Simulation summary

| compound | symmetry | system | method | remark | enthalpy difference with respect to the rutile structure [meV per atom] |
|---|---|---|---|---|---|
| cubic tantalum dioxide | Fm-3m, #225 | pressurized to 6 GPa | PW91 | doubtful: it includes the strain energy of another functional's geometry | 243.7 |
| trigonal silica | P3_121, #152 | pressurized to 9 GPa | GGA-PBE | - | 44.55 |
| RuO2 | Pa-3 | at 3 GPa | PET-OMAD-S (machine-learned potential) | - | 38.15 |